First-principles data

Task: estimate the AM05 result for Mg3Rh2Ni in Cmmm.
Answer: formation energy per atom -0.3 eV/atom

Q: What does EAM (force field) give for Ti2Pt in I4/mmm (remark: without LO-TO splitting)?
A: The ω_max(Γ) is 262 cm^-1.

Q: What does hybrid DFT (HSE06) give for NbAgCo4 in F-43m (remark: doubtful: the run may have ended in a false, metastable or unconverged electronic or spin state)?
A: The frequency of the lowest Γ-point optical mode (negative values denote imaginary frequencies) is -247.9 cm^-1.

Task: estimate the DFT (r2SCAN) result for Ir2CoNi in C2/m (uniaxial [100] strain of +1.5%) (remark: without LO-TO splitting).
Answer: ω_max(Γ) 250 cm^-1

Q: What does DFT (r2SCAN) give for α-Ta (under +6.75% shear between [110] and [001])?
A: The resistivity ρ at 300 K is 17 micro-ohm cm.
When unstrained Ta (Im-3m) is measured, the resistivity is 12.45 μΩ cm (293 K).

Task: estimate the hybrid DFT (HSE06) result for GeO2 in Pna2_1 (remark: doubtful: it includes the strain energy of another functional's geometry).
Answer: formation energy per atom -1.7 eV/atom
Experiment gives GeO2 (phase not stated) a formation enthalpy of -538 kJ/mol (298 K).

Task: estimate the DFT (r2SCAN) result for Hg2GeSiAs4 in I-4 (uniaxial [001] strain of +2%) (remark: without LO-TO splitting).
Answer: ω_max(Γ) 362 cm^-1

Q: What does DFT-PBEsol give for TiMoRu3Ir3 in P4mm (keeping the TiMoRu3Ni3 lattice)?
A: The resistivity ρ at 300 K is 11 micro-ohm cm.

Q: What does optB88-vdW give for Au2Ni3AgIn2 in C222?
A: The DOS near E_F (about ±0.2 eV) is 0.540 states/eV per atom.

Q: What does hybrid DFT (HSE06) give for InAlSb2 in R3m?
A: The computed bandgap is 1.1 eV.

Task: estimate the DFT-PBEsol result for WGeSi in Fdd2.
Answer: frequency of the lowest Γ-point optical mode (negative values denote imaginary frequencies) 127.7 cm^-1

Task: estimate the DFT (r2SCAN) result for CoMn in Pm-3m (remark: without LO-TO splitting).
Answer: ω_max(Γ) 279 cm^-1

Q: What does PET-OMAD-S+D3(BJ) (machine-learned potential) give for BeCdHgTe3 in Cm?
A: The modulus of rigidity (Hill average) is 17.32 GPa, the E_VRH is 46.66 GPa, the VRH Poisson's ratio is 0.347, the isotropic aggregate V_P is 3.289 km/s, the isotropic aggregate V_S is 1.592 km/s and the Debye temperature from elastic constants is 174.3 K.

Q: What does PET-MAD-S 1.6 (machine-learned potential) give for Mg2SeTe in P4/mmm?
A: The modulus of rigidity (Hill average) is 36.43 GPa, the E_VRH is 89.22 GPa, the elastic stiffness c11 is 101.8 GPa, the elastic stiffness c12 is 29.74 GPa, the elastic stiffness c13 is 29.30 GPa and the elastic stiffness c33 is 105.3 GPa.

Q: What does DFT (r2SCAN) give for GaP2 in Pa-3 (on the lattice of SiP2)?
A: The average nearest-neighbour interatomic distance is 2.182 Å and the average Ga-site bond length (6 nearest neighbors) is 2.419 Å.

Task: estimate the DFT (r2SCAN) result for ScSbO4 in Cmmm (-2% equibiaxial strain in (010)).
Answer: computed bandgap 2.7 eV

Task: estimate the DFT-PBEsol result for Mg4HgTe5 in R3m.
Answer: frequency of the lowest Γ-point optical mode (negative values denote imaginary frequencies) 18.65 cm^-1

Task: estimate the r2SCAN+rVV10 result for MnAl2Te4 in I-42m (under +1.12% shear between [001] and [110]).
Answer: magnetization M 0.0 Bohr magnetons per atom

Task: estimate the DFT (r2SCAN) result for SrCaAsCl in R3m.
Answer: frequency of the lowest Γ-point optical mode (negative values denote imaginary frequencies) 86.14 cm^-1, Tr(κ_L)/3 at 300 K 1.282 W/(m K), basal-plane (⊥ c) lattice thermal conductivity at T = 300 K 1.480 W/(m K), lattice contribution to the c-axis thermal conductivity at 300 K 0.887 W/(m K) and lattice thermal conductivity (κ_xx + κ_yy + κ_zz)/3 at 300 K with one isotope per element 1.289 W/(m K)

Task: estimate the DFT (r2SCAN) result for damiaoite (PtIn2) (under +3% shear between [110] and [001]).
Answer: DOS near E_F (about ±0.2 eV) 0.364 states/eV per atom, average Fermi velocity 11.82 10⁵ m/s, total energy per atom referenced to zero strain 1.927 meV/atom and shear component of the stress tensor 0.906 GPa

Q: What does r2SCAN+SOC give for antiperovskite Ca3SnO (uniaxial [111] strain of -3%)?
A: The total energy per atom referenced to zero strain is 8.076 meV/atom and the σ_uniaxial (tensile > 0) is -4.005 GPa.

Q: What does rVV10 give for Ti2PdTe3Se3 in R3 (remark: without LO-TO splitting)?
A: The ω_max(Γ) is 263 cm^-1.

Task: estimate the LDA+SOC result for Fe3Al2Si in P4/mmm (remark: doubtful: the result may owe much to the strain of another method's geometry).
Answer: DOS near E_F (about ±0.2 eV) 0.967 states/eV per atom, largest on-site spin moment 1.414 μ_B and largest magnitude of the atomic orbital moment μ_L 0.066 μ_B

Q: What does SevenNet-0 (machine-learned potential) give for HfSc3Ir2 in Fmm2?
A: The bulk elastic modulus is 110 GPa.